First-principles data

Q: What does r²SCANh give for Ge2ReO6 in No. 162?
A: The formation energy is -1.68 eV per atom.